Simulation summary

Formula & Symmetry & Method & Result \\
\hline
monoclinic Sr$_2$CeNpP$_4$ & P2/m, #10 & r²SCAN+rVV10 & formation energy -1.42 eV/atom \\
triclinic HgMnBr$_5$ & P-1, #2 & r²SCAN+U+rVV10 shifted to the HSE06 gap & refractive index at long wavelengths 2.43; electronic permittivity 5.90; refractive index at 589 nm 2.14; birefringence at long wavelengths 0.290; birefringence at 589 nm 0.465; onset of direct absorption at 1 per μm 1.35 eV \\